| Formula | Case | Functional | Result |
|---|---|---|---|
| the first intermediate in the aqueous cleavage of the Si-Si bond of SiH(OH)2-SiH3 (a cluster model of silicon) by F⁻ with NH4⁺ | 3 further explicit waters, etchant at 1 mol/L, its parts already together, associative path; at this point: adduct | B3LYP-D4/C-PCM | internuclear distance of the scissile Si–Si bond to the leaving group 2.360 Å; silicon–fluorine distance in the new bond 1.855 Å; bond angle between the newly attached and departing groups 84 degrees |
| first intermediate in the aqueous oxidation of the Si-Si bond of Si(OH)-Si at a corner of a ten-atom cage cut from silicon and capped with H, as on a (111) face (a cluster model of silicon) by H2O2 with NH3 | 3 further explicit waters, etchant at 1 mol/L, its parts already together, multistep oxidation; at this point: adduct | B3LYP-D4/C-PCM | internuclear distance of the scissile Si–Si bond to the leaving group 2.374 Å |
| first transition state in the aqueous cleavage of the Si-Si bond of SiF-Si at a corner of a ten-atom cage cut from silicon and capped with H, as on a (111) face (a cluster model of silicon) by F⁻ with NH4⁺ | 3 further explicit waters, etchant at 1 mol/L, its parts already together, associative path; at this point: Si-F forms | B3LYP-D4/C-PCM | internuclear distance of the scissile Si–Si bond to the leaving group 2.350 Å; magnitude of the unstable-mode frequency 91 cm^-1; incipient Si–F bond length 2.126 Å; angle between the forming bond and the leaving-group bond 85 degrees |
| third transition state in the aqueous cleavage of the Si-Si bond of SiF3-SiF3 (a cluster model of silicon) by HF | 3 further explicit waters, etchant at 1 mol/L, associative path; at this point: Si-O forms and H transfer | B3LYP-D4/C-PCM | internuclear distance of the scissile Si–Si bond to the leaving group 3.952 Å; magnitude of the unstable-mode frequency 588 cm^-1; incipient Si–O bond length 2.698 Å; angle between the forming bond and the leaving-group bond 83 degrees |